We ran r²SCAN on X1-Pr2SiO5 and found that its E_f is -3.54 eV atom⁻¹.
When PtBrCl (space group Cm) is calculated with r2SCAN+rVV10, the E_f is -0.37 eV atom⁻¹.
When Cu2UO2(PO4)2 (space group C2/m) is calculated with r²SCAN, the E_f is -2.23 eV atom⁻¹.
We ran r2SCAN+rVV10 on In(OH)3 (space group Cc) and found that its E_f is -1.40 eV atom⁻¹. As measured, In(OH)3 (Im-3) has a formation enthalpy of -895 kJ/mol, or -1.33 eV/atom (298 K).
We ran r2SCAN+U on La2MgNiO6 (space group R-3) and found that its E_f is -2.83 eV atom⁻¹.
We ran r²SCAN on La2Ni3Pb2 (space group R-3m) and found that its E_f is -0.33 eV atom⁻¹.
We ran r²SCAN on KFe4Sb12 (space group Im-3) and found that its E_f is -0.03 eV atom⁻¹.
We ran r2SCAN+U+rVV10 on MnFeBr4 (space group P2_12_12) and found that its E_f is -1.00 eV atom⁻¹.
When Mn2NbN3 (space group Cmc21) is calculated with r²SCAN, the E_f is -0.82 eV atom⁻¹.
When LuMgV2O6 (space group Pc) is calculated with r2SCAN+U, the E_f is -2.96 eV atom⁻¹.
When CaPd2As2 (space group I4/mmm) is calculated with r²SCAN, the E_f is -0.80 eV atom⁻¹.
When UTiC2 (space group Pnma) is calculated with r2SCAN+rVV10, the E_f is -0.57 eV atom⁻¹.
We ran PBEsol on K4(CO3)(O2) (space group P-1) and found that its E_f is -1.51 eV atom⁻¹.
When Mn2FeNi4Al (space group P4/mmm) is calculated with r²SCAN, the E_f is -0.29 eV atom⁻¹.
We ran r²SCAN on TaBe2B6 (space group P6_3/mmc) and found that its E_f is -0.11 eV atom⁻¹.
We ran r²SCAN on La2Ir2Zn (space group Immm) and found that its E_f is -0.72 eV atom⁻¹.
When NdSbTe (space group P4/nmm) is calculated with PBEsol, the E_f is -1.21 eV atom⁻¹.
When Fe3Se5S (space group Pmn2_1) is calculated with r²SCAN, the E_f is -0.32 eV atom⁻¹.
We ran r²SCAN on cobalt(IV) fluoride (CoF4) (space group Cmce) and found that its E_f is -1.80 eV atom⁻¹.
When Pd5Br2Cl8 (space group Cm) is calculated with r2SCAN+rVV10, the E_f is -0.62 eV atom⁻¹.
When potassium sulphite (K2SO3) (space group P-3m1) is calculated with r2SCAN+rVV10, the E_f is -1.91 eV atom⁻¹. When it is measured, the formation enthalpy is -266.9 kcal/mol (298 K).
We ran r2SCAN+U on ZnCoF5 (space group C2/c) and found that its E_f is -2.30 eV atom⁻¹.
When CsTlTiO3 (space group P4/nmm) is calculated with HSEsol, the E_f is -2.20 eV atom⁻¹.
When NaRhPtB2 (space group Fdd2) is calculated with PBE, the E_f is -0.33 eV atom⁻¹.